HSE06 ΔSCF on r²SCAN+rVV10 geometries gives a surface Hf atom (bonded to 6 O, and to 2 F of the adsorbate; 2.0 Å below the adsorbate-free surface's top heavy atom) beside the adsorbed product of the step O-MoF5* + H2O → O-MoF4(OH)* + HF (earlier: MoF6 binds at O-H and loses F as HF) on surface-hydroxylated m-HfO₂(1̄11) (2.3 OH_t and 2.3 OH_br per nm²) (coverage = 0.76/nm2) (remark: its lab check passed, but had no case like this; the product may have lower forms; less sure for a transition metal in a compound) a Hf 4f7/2 BE shift from the substrate signal of 0.41 eV.